When Y3As2S (Immm, No. 71) is calculated with r2SCAN meta-GGA, the ω_max(Γ) without LO-TO splitting is 248 1/cm.
We ran r2SCAN+rVV10 on Zr5As2Te4 (R-3m, No. 166) and found that its ω_max(Γ) without LO-TO splitting is 252 1/cm.